Computed values

When RbTi₂N₃ (space group P3̄m1) (gap: HSE06, wavelength: 589, thickness: 500) is calculated with r2SCAN with independent particles and HSE06's gap, the IPA optical dielectric constant is 8.78.
We ran r2SCAN+rVV10 with independent particles and HSE06's gap on NbSe₂Br₂ (space group C2/m) and found that its IPA optical dielectric constant is 6.90, its variation of the optical absorption onset with polarisation is 0.90 eV, its theoretical maximum solar cell efficiency for a film 500 nm thick is 20.6 % and its α(589 nm) is 1.97 per μm.
We ran r2SCAN+rVV10 with independent particles and r2SCAN+rVV10's gap on LiIn₃P₂S₂ (space group P4̄m2) and found that its IPA optical dielectric constant is 7.39 and its variation of the optical absorption onset with polarisation is 0.20 eV.
When BaGaSnH (space group P3m1) is calculated with r2SCAN with independent particles and G0W0's gap, the IPA optical dielectric constant is 14.34.
We ran r2SCAN with independent particles and r2SCAN's gap on Cs₂InBiH₂ (space group Imm2) (gap: own, wavelength: 589, thickness: 500) and found that its IPA optical dielectric constant is 6.74.
When potassium dichloroiodate (space group R3̄m) is calculated with an independent-particle absorption spectrum (r2SCAN, shifted to HSE06's gap), the IPA optical dielectric constant is 3.62, the variation of the optical absorption onset with polarisation is 0.00 eV and the calculated blueshift of the optical absorption onset from the electronic band gap is 0.33 eV.
When YSeCl (space group Pmmn) (gap: HSE06, wavelength: 589, thickness: 500) is calculated with r2SCAN+D4 with independent particles and HSE06's gap, the IPA optical dielectric constant is 4.63.
Experimentally, SbSI (phase not stated) has an electronic permittivity of 10 (along c, 295 K). We ran r2SCAN+rVV10 with independent particles and r2SCAN+rVV10's gap on antimony sulfoiodide (space group P3m1) and found that its IPA optical dielectric constant is 11.68 and its variation of the optical absorption onset with polarisation is 0.00 eV.
When Na2SnO2 (space group P212121) is calculated with r2SCAN+rVV10 with independent particles and HSE06's gap, the IPA optical dielectric constant is 4.07, the V_d is 9.2, the variation of the optical absorption onset with polarisation is 0.14 eV, the theoretical maximum solar cell efficiency for a film 500 nm thick is 2.6 % and the α(589 nm) is 0.00 per μm.
When WOBr4 (space group I4) is calculated with r2SCAN+rVV10 with independent particles and HSE06's gap, the IPA optical dielectric constant is 7.03, the variation of the optical absorption onset with polarisation is 0.39 eV, the theoretical maximum solar cell efficiency for a film 500 nm thick is 26.8 % and the α(589 nm) is 17.24 per μm.